Calculated properties

According to ωB97M-V//r2SCAN+rVV10, the reaction Hf* + Cl* + NH3(g) → Hf(NH2)* + HCl(g) at a top Hf atom (originally bonded to 4 O and 3 Cl) on chlorinated monoclinic HfO2(-111), with 9.2 Cl per nm² (1.31 nm² cell) (remark: not checked against measurements; a state may be metastable; includes the strain of a crowded layer; may include a rearrangement of the surface) has a reaction energy of the ligand's uptake of 0.21 eV.
At the RPBE//r2SCAN+rVV10 level, the reaction Zr(NMe2)2* + F* + HNMe2(g) → Zr(NMe2)3* + HF(g) at a top Zr atom (originally bonded to 6 F; already out on the surface, 6.4 Å from its lattice site) on F-terminated m-ZrO<sub>2</sub>(-111) (18.0 F nm⁻²) (reconstructed surface, 1.33 nm² cell) (remark: not checked against measurements; includes a rearrangement of the surface; the last uptake includes an O atom's return to its site; the surface has many rebuilt forms, and lower ones may exist; the surface is metastable, as it has a lower form) shows a reaction energy of the ligand's uptake of 0.99 eV.